formula	case	functional	remark	result
amorphous HfO2 surface with an OH density of 6.7 nm⁻²	reaction [C6H5S]* + HfCp(NMe2)3 → NMe2* + [C6H5S]Hf(C5H5)(NMe2)2 (HfCp(NMe2)3 = (cyclopentadienyl)tris(dimethylamido)hafnium) at a full inhibitor layer of benzenethiol (bound by PhSH + OH* → C6H5S* + H2O; 4.2 per nm²), 1.19 nm² surface unit cell, gas-phase pressure of 10 Pa	transition-state theory on HSE06-D3(BJ)//r2SCAN+rVV10	not checked against measurements; a higher saddle may lie on the way; from a constrained structure, not a true saddle; one patch of a glass that a learned potential made; with estimated vibrations	log10 of the rate constant of the reaction from the adsorbed state in s⁻¹ (250 °C) -24.3
amorphous Ta2O5 surface with an OH density of 4.7 nm⁻²	reaction aniline → NHPh* + H* (by N-H scission), 1.27 nm² surface unit cell, gas-phase pressure of 10 Pa	transition-state theory on rev-vdW-DF2//r2SCAN+rVV10	this method missed its lab check on sticking probabilities; one patch of a glass that a learned potential made; the slab has a lower form; with estimated vibrations	log10 of the rate constant of the reaction from the adsorbed state in s⁻¹ (250 °C) 0.6
Si(100)-(2×1), with one H on each dimer atom	reaction Si3H8 → SiH(SiH3)2* + H* (opening one of the surface's Si-Si bonds), 1.18 nm² cell, gas at 10 Pa	transition-state theory on optB88-vdW//r2SCAN+rVV10	r2SCAN+rVV10 missed its lab check on sticking probabilities; with estimated vibrations	log10 of the rate constant of the reaction from the adsorbed state in s⁻¹ (250 °C) -7.6
amorphous SiO2 surface with an OH density of 4.1 nm⁻²	reaction O-[C4H12NSi]* + Ta(NMe2)5 → O-Ta(NMe2)4* + [C4H12NSi]NMe2 (Ta(NMe2)5 = pentakis(dimethylamido)tantalum) at a full inhibitor layer of bis(dimethylamino)dimethylsilane (bound by SiMe2(NMe2)2 + H* → SiC4H12N* + C2H7N; 2.1 per nm²), 1.45 nm² surface unit cell, gas-phase pressure of 10 Pa	transition-state theory on HSE06-D3(BJ)//r2SCAN+rVV10	not checked against measurements; a higher saddle may lie on the way; an unconfirmed saddle; one patch of a glass that a learned potential made; the slab has a lower form; with estimated vibrations	log10 of the rate constant of the reaction from the adsorbed state in s⁻¹ (250 °C) -25.2
amorphous Si3N4 with 4.3×10¹⁴ cm⁻² NH2 and 4.3×10¹⁴ cm⁻² NH	reaction N-H* + Ru(tmm)(CO)3 → N-Ru(CO)3(tmm·H)* (Ru(tmm)(CO)3 = tricarbonyl(trimethylenemethane)ruthenium) at a full inhibitor layer of benzoic acid (bound by PhCOOH + NH2* → C7H5O2* + NH3; 4.3 per nm²), less one molecule per cell,, 1.16 nm² surface unit cell, gas-phase pressure of 10 Pa	transition-state theory on rev-vdW-DF2//r2SCAN+rVV10	not checked against measurements; from a constrained structure, not a true saddle; its edge-sharing tetrahedra may be unusually reactive; one patch of a glass that a learned potential made; the slab has a lower form; the true top may be higher; with estimated vibrations	log10 of the rate constant of the reaction from the adsorbed state in s⁻¹ (250 °C) -14.7
amorphous TiO2 surface with an OH density of 4.1 nm⁻²	reaction O-H* + MoO2Cl2 → O-MoO2Cl* + HCl at a full inhibitor layer of butanethiol (bound by BuSH + OH* → C4H9S* + H2O; 2.7 per nm²), less one molecule per cell,, 1.46 nm² surface unit cell, gas-phase pressure of 10 Pa	transition-state theory on rev-vdW-DF2//r2SCAN+rVV10	not checked against measurements; one patch of a glass that a learned potential made; with estimated vibrations	log10 of the rate constant of the reaction from the adsorbed state in s⁻¹ (400 °C) 4.9
amorphous Al2O3 with 7.2 OH per nm²	reaction [C4H12NSi]* + Mo(CO)6 → [C4H12NSi]Mo(CO)5* + CO at a full inhibitor layer of bis(dimethylamino)dimethylsilane (bound by SiMe2(NMe2)2 + H* → SiC4H12N* + C2H7N; 1.8 per nm²), 1.11 nm² cell, gas at 10 Pa	transition-state theory on optB88-vdW//r2SCAN+rVV10	not checked against measurements; an unconfirmed saddle; one patch of a glass that a learned potential made; the slab has a lower form; with estimated vibrations	log10 of the rate constant of the reaction from the adsorbed state in s⁻¹ (250 °C) -6.6
TiN(100) (clean surface)	reaction [C6H6N]* + MoO2Br2 → Br* + [C6H6N]MoO2Br at a full inhibitor layer of aniline (bound by aniline → C6H6N* + ½ H2; 4.5 per nm²), 1.78 nm² surface unit cell, gas-phase pressure of 10 Pa	transition-state theory on optB88-vdW//r2SCAN+rVV10	not checked against measurements; from a constrained structure, not a true saddle; its electronic state is in doubt; the top may be a constrained point on the way into the layer; with estimated vibrations	log10 of the rate constant of the reaction from the adsorbed state in s⁻¹ (400 °C) -4.7
bare Cu(111)	reaction HfCp2Cl2 → Hf(C5H5)2Cl* + Cl* (HfCp2Cl2 = dichlorobis(cyclopentadienyl)hafnium) at a full inhibitor layer of aniline (bound by aniline → C6H6N* + ½ H2; 5.4 per nm²), less one molecule per cell,, 1.48 nm² cell, gas at 10 Pa	transition-state theory on rev-vdW-DF2//r2SCAN+rVV10	not checked against measurements; a surface atom is drawn up, over an unknown barrier; from a constrained structure, not a true saddle; with estimated vibrations	log10 of the rate constant of the reaction from the adsorbed state in s⁻¹ (250 °C) -13.5
clean tungsten (110) surface	reaction AlMe3 → AlMe2* + Me* (AlMe3 = trimethylaluminium) at a full inhibitor layer of bis(dimethylamino)dimethylsilane (bound by SiMe2(NMe2)2 → SiC4H12N* + C2H6N*; 1.3 per nm²), less one molecule per cell,, 1.48 nm² surface unit cell, gas-phase pressure of 10 Pa	transition-state theory on rev-vdW-DF2//r2SCAN+rVV10	not checked against measurements; from a constrained structure, not a true saddle; with estimated vibrations	log10 of the rate constant of the reaction from the adsorbed state in s⁻¹ (250 °C) 10.6
hydroxylated monoclinic ZrO2(-111) with 4.5 bridging OH nm⁻²	reaction O-H* + Ru(tmm)(CO)3 → O-Ru(CO)3(tmm·H)* (Ru(tmm)(CO)3 = tricarbonyl(trimethylenemethane)ruthenium) at a full inhibitor layer of aniline (bound by aniline + OH* → C6H6N* + H2O; 2.3 per nm²), less one molecule per cell,, 1.33 nm² surface unit cell, gas-phase pressure of 10 Pa	transition-state theory on ωB97M-V//r2SCAN+rVV10	not checked against measurements; other bonds change too; with estimated vibrations	log10 of the rate constant of the reaction from the adsorbed state in s⁻¹ (250 °C) -0.7
bare Ru(0001)	reaction [C6H17N2Si]* + Ru(dmpd)2 → dmpd* + [C6H17N2Si]Ru(dmpd)* (Ru(dmpd)2 = bis(2,4-dimethylpentadienyl)ruthenium) at a full inhibitor layer of bis(dimethylamino)dimethylsilane (bound by SiMe2(NMe2)2 → SiC6H17N2* + ½ H2; 1.9 per nm²), 1.57 nm² cell, gas at 10 Pa	transition-state theory on optB88-vdW//r2SCAN+rVV10	not checked against measurements; from a constrained structure, not a true saddle; with estimated vibrations	log10 of the rate constant of the reaction from the adsorbed state in s⁻¹ (250 °C) -20.6
OH-covered Cu2O(100) (5.6 bridging OH per nm²), a model for native Cu oxide	reaction RuCp2 → C10H9Ru* + H* (by C-H scission; RuCp2 = bis(cyclopentadienyl)ruthenium), 1.43 nm² surface unit cell, gas-phase pressure of 10 Pa	transition-state theory on rev-vdW-DF2//r2SCAN+rVV10	this method missed its lab check on sticking probabilities; a higher saddle may lie on the way	log10 of the rate constant of the reaction from the adsorbed state in s⁻¹ (250 °C) -0.8
clean molybdenum (110) surface	reaction Mo(NtBu)2(NMe2)2 → Mo(NtBu)(NMe2)2* + NtBu* (Mo(NtBu)2(NMe2)2 = bis(tert-butylimido)bis(dimethylamido)molybdenum) at a full inhibitor layer of trimethoxy(propyl)silane (bound by Si(nPr)(OMe)3 → SiC5H13O2* + CH2O* + ½ H2; 2.0 per nm²), 1.54 nm² surface unit cell, gas-phase pressure of 10 Pa	transition-state theory on rev-vdW-DF2//r2SCAN+rVV10	not checked against measurements; from a constrained structure, not a true saddle; its electronic state is in doubt; with estimated vibrations	log10 of the rate constant of the reaction from the adsorbed state in s⁻¹ (250 °C) -57.5